Simulation summary

compound; symmetry; theory; modulus of elasticity in shear [GPa]; Young's modulus [GPa]
ScGaS3; C2/c; DFT-r2SCAN; 35; 91
YMnBi2; P63/mmc; DFT-r2SCAN; 31; 78
CsZr3N4; R-3m; DFT-r2SCAN; 88; 220
RbK2SnBS5; Cm; r2SCAN+rVV10; 5; 14
Ta3B2C2; P-6m2; DFT-PBEsol; 188; 474
Co32Si15B; Pm; DFT-r2SCAN; 112; 288
CoGaSn; R-3m; DFT-r2SCAN; 38; 103
W4CoNi4Pt3; Pmm2; DFT-r2SCAN; 119; 312